Computed values

Task: estimate the HSE06 (relaxed in HSE06) result for substitutional N at the O site in amorphous InGaZnO4 quenched at 270 K/ps (oxygen position formerly bound to one gallium (1.82 Å) and two indium atoms (2.13, 2.18 Å)) (remark: a learned potential made the glass; not checked against measurements, and a related check on crystals missed; one site in one model).
Answer: energy change on filling the oxygen vacancy from ½N2 (charge +2 before and -1 after, Fermi level at the conduction band edge, negative if favourable) 0.50 eV